Calculated properties

Formula; Symmetry; Method; Calculated band gap [eV]; measured
zinc blende gallium(III) arsenide; -; HSE; 1.39; band gap 1.43 eV (bulk)
Au3Pd; Fmmm; HSE; 0.00; -